## NiHf2O6 (space group P-1)
r2SCAN+U results
formation energy from the elements: -2.81 eV/atom

## AlAuSi2 (space group C2/m)
DFT (r2SCAN) results
formation energy from the elements: -0.15 eV/atom

## Co6Mn3Ge2P (space group Cmcm)
DFT (r2SCAN) results
formation energy from the elements: -0.26 eV/atom

## AlO(OH) (space group Pmn21)
r2SCAN+rVV10 results
formation energy from the elements: -2.53 eV/atom
measured: Al2O3(H2O) (α): formation enthalpy -479 kcal/mol, or -2.6 eV/atom (298 K)